Simulation summary

orthorhombic Sc<sub>2</sub>Ni<sub>2</sub>Si in Immm, -1.5% (001) biaxial strain by SevenNet-l3i5 (machine-learned potential) → lowest optical phonon at the zone centre (negative if imaginary) 127.3 cm⁻¹
rhombohedral ordered ZnSe<sub>0.5</sub>S<sub>0.5</sub> in R3m by optB88-vdW (remark: doubtful: it includes the strain energy of another functional's geometry) → formation energy -0.4 eV/atom
Rh2AgIn3 in P4/mmm by SOGGA11 → volume 19 Å³/atom
orthorhombic RuRh<sub>3</sub>Au<sub>4</sub> in C222 by DFT (r2SCAN) → density of states within about 0.4 eV of the Fermi level 1.304 states/eV per atom, shear modulus (Hill average) 56.34 GPa, Young's modulus (Hill average) 155.4 GPa, highest zone-centre vibration of the computed cell 201.5 cm⁻¹, energy of mixing from RhAu and RuAu in the I41/amd structure 37.56 meV/atom, Poisson's ratio (Hill average) 0.379
In2Te3 in R-3c, on the lattice of Sc2Te3 by MVS → calculated smallest direct gap 0.737 eV [lab value: unstrained In2Te3 (F-43m): smallest direct gap = 1.14 eV (298 K)]
MgZrCo in Cmcm by optB88-vdW → density of states within about 0.2 eV of the Fermi level 0.692 states/eV per atom
trigonal InGa<sub>5</sub>As<sub>3</sub>Sb<sub>3</sub> in P3m1 by DFT (PBEsol) → bulk modulus 57 GPa
NaCuInGaTe4 in I-4, on the lattice of AgCuInGaTe4 by DFT (r2SCAN) → mean distance to the nearest neighbour 2.636 Å, mean distance from the Na site to its 4 nearest neighbours 2.883 Å